Task: estimate the r²SCAN result for RhSr₃N₃ (P6₃/m, No. 176).
Answer: Fermi-level DOS projected onto Sr 4d orbitals (per eV per Sr atom) 0.27, Fermi-level DOS projected onto Rh 4d orbitals (per eV per Rh atom) 0.82 and Fermi-level DOS projected onto N 2p orbitals (per eV per N atom) 0.43

Task: estimate the r²SCAN result for Y4Co4In (C2/m).
Answer: average Bader volume of Y 17.1 Å³, average Bader volume of Co 22.4 Å³ and average Bader volume of In 25.8 Å³